Computed values

Task: estimate the r2SCAN meta-GGA result for CsOsF6 (R-3) (+3% uniaxial strain along [1-100], other dimensions held).
Answer: maximum site-projected spin moment 1.676 μB, energy relative to the unstrained structure 1.288 meV per atom and axial stress under uniaxial loading (tensile positive) 0.738 GPa

Q: What does r2SCAN meta-GGA give for tetragonal In1 Pt1 Y2 (P4/mmm)?
A: The electronic density of states near the Fermi level (within about 0.2 eV) is 0.555 states/eV per atom, the intraband plasma frequency ω$_p$ (isotropic average) is 4.522 eV, the ω$_p$ (basal plane) is 4.762 eV, the c-axis unscreened plasma energy is 4.000 eV, the orientation-averaged ρλ product is 15.00 10⁻¹⁶ Ω m² and the in-plane ρλ product is 13.60 10⁻¹⁶ Ω m².

Q: What does r2SCAN meta-GGA give for CaCd2In (Fm-3m)?
A: The average volume per atom is 24.1 Å^3/atom.

Q: What does optB86b-vdW give for orthorhombic Al1 Cu4 Ti1 (Cmmm)?
A: The calculated bandgap is 0.00 eV.

Q: What does vdW-DF2 give for D022 Pd$_3$In (at a pressure of 2.5 GPa) (remark: without LO-TO splitting)?
A: The top zone-centre optical mode is 172 cm-1.

Q: What does vdW-DF-cx give for tetragonal Cd1 Hg1 Te4 Zn2 (P-42m)?
A: The frequency of the lowest Γ-point optical mode (negative values denote imaginary frequencies) is 29.60 cm-1.

Q: What does GGA-PBEsol give for tetragonal Cu3 Ge1 S4 (I-42m)?
A: The phonon-limited in-plane resistivity ρ$_{ab}$ at 300 K is 26.72 μΩ cm, the phonon-limited resistivity along the c axis at 300 K is 27.35 μΩ cm, the electron-phonon coupling constant λ is 0.241 and the mean free path of electrons at 300 K is 8.407 nm.

Q: What does r2SCAN meta-GGA give for Pb2CdS2Te (Cm)?
A: The average volume per atom is 27.0 Å^3/atom.

Q: What does PET-MAD-S 1.6 (machine-learned potential) give for tetragonal Ge2 Mo1 Ti3 (P4/mmm)?
A: The G$_{VRH}$ is 28.26 GPa, the VRH Young's modulus is 79.31 GPa, the elastic tensor component C$_{11}$ is 167.4 GPa, the elastic tensor component C$_{12}$ is 154.7 GPa, the elastic tensor component C$_{13}$ is 84.25 GPa and the elastic tensor component C$_{33}$ is 248.4 GPa.

Q: What does rigid-ion Morse (force field) give for t-ZrO$_2$ (ε_[100] = +2%, uniaxial) (remark: doubtful)?
A: The energy relative to the unstrained structure is 4.520 meV per atom and the axial stress under uniaxial loading (tensile positive) is 6.458 GPa.

Q: What does AM05 give for trigonal Mo1 N5 Ta2 W2 (P3m1)?
A: The electronic density of states near the Fermi level (within about 0.2 eV) is 0.400 states/eV per atom.

Q: What does r2SCAN meta-GGA give for tetragonal Ag2 Be1 Se4 Sn1 (I-4) (remark: doubtful)?
A: The lattice thermal conductivity perpendicular to the c axis at 300 K is 1.021 W m-1 K-1.